First-principles data

* Co₃Fe₂Ge [No. 164], (101̄0) slab, 3.4 Å thick: hybrid DFT (HSE06) computed band gap 0.0 eV
* AlAg₇ [No. 2], neutral interstitial N atom (Nᵢ), 24 atoms/cell: hybrid DFT (HSE06) density of states within about 0.4 eV of the Fermi energy 0.224 states/eV per atom
* In3AlP3As [Pmm2]: DFT (r2SCAN) a 4.126 Å, lattice constant b 8.274 Å, lattice parameter c 5.838 Å
* ZnIr₂V [No. 123], (110) slab, 3.9 Å thick: rev-vdW-DF2 (remark: doubtful: it includes the strain energy of another functional's geometry) γ_surf 2.7 J m⁻²